Simulation summary

1. ordered Hf0.75Ti0.25Te2 (R-3m), 2D sheet, 1L: HSE06+D3(BJ) (remark: doubtful) electronic DOS in a window of about ±0.2 eV centered on the Fermi energy 0.145 states/eV per atom
2. ZrGa2Al (I-4m2): r2SCAN+SOC electronic DOS in a window of about ±0.2 eV centered on the Fermi energy 0.273 states/eV per atom, Fermi-surface average of v_F 7.526 10⁵ m/s
3. (010)-oriented Sr3PdCu surface (P2_1/m), 8.3 Å thick: LDA electronic DOS in a window of about ±0.2 eV centered on the Fermi energy 0.539 states/eV per atom
4. (010)-oriented Sr2Ag2In surface (C2/c), 6.1 Å thick: HSE12s (remark: doubtful) electronic DOS in a window of about ±0.2 eV centered on the Fermi energy 0.529 states/eV per atom
5. (110)-oriented MgZrRhZn surface (F-43m), 4.5 Å thick: r2SCAN electronic DOS in a window of about ±0.2 eV centered on the Fermi energy 1.095 states/eV per atom
6. La3Fe2N3P2 (I4/mmm): HSE06 electronic DOS in a window of about ±0.2 eV centered on the Fermi energy 0.240 states/eV per atom
7. MoIr8, (100) film, about 8 Å thick ({110} on the underlying cubic axes): HSE06 electronic DOS in a window of about ±0.2 eV centered on the Fermi energy 0.721 states/eV per atom
8. (100)-oriented LaZnAl surface (Imm2), 9.2 Å thick: WC electronic DOS in a window of about ±0.2 eV centered on the Fermi energy 0.753 states/eV per atom
9. Ti2V2Mn (I4/mmm): r2SCAN electronic DOS in a window of about ±0.2 eV centered on the Fermi energy 1.044 states/eV per atom
10. Sr2Cu (I4/mcm), (101) surface, 5.1 Å film: HSE06 electronic DOS in a window of about ±0.2 eV centered on the Fermi energy 0.720 states/eV per atom
11. (100)-oriented Ir2CoZn surface (I-4m2), 3.7 Å thick: r2SCAN electronic DOS in a window of about ±0.2 eV centered on the Fermi energy 0.765 states/eV per atom, near-E_F spin polarization 25.88 %, max. atomic spin moment m_s 1.950 Bohr magnetons
12. Ru3Al2B2 (Cmmm): r2SCAN electronic DOS in a window of about ±0.2 eV centered on the Fermi energy 0.357 states/eV per atom
13. (11-20)-oriented CoNiCu2 surface (R3m), 3.7 Å thick: LDA electronic DOS in a window of about ±0.2 eV centered on the Fermi energy 1.112 states/eV per atom, near-E_F spin polarization -69.59 %, max. atomic spin moment m_s 1.874 Bohr magnetons
14. (010)-oriented HfCoSi surface (Pnma), 3.8 Å thick: HSE06 electronic DOS in a window of about ±0.2 eV centered on the Fermi energy 0.477 states/eV per atom
15. Ni2AuCu8, (001)-oriented film, around 11 Å in thickness, indices relative to the ordered structure's axes: PBEsol electronic DOS in a window of about ±0.2 eV centered on the Fermi energy 0.479 states/eV per atom
16. (11-20)-oriented Hf4InGaN2 surface (P-6m2), 6.4 Å thick: optB88-vdW electronic DOS in a window of about ±0.2 eV centered on the Fermi energy 0.493 states/eV per atom